Computed values

CuCa2GaSe4 (I-42m, no. 121) / r²SCAN / mean electron mass 0.21 electron masses
CsRb3H4 (Pm-3m, no. 221), uniaxial strain ∥ [110]: +0.75% / PET-OMat-S+D3(BJ) (machine-learned potential) / volume 27.8 Å³ per atom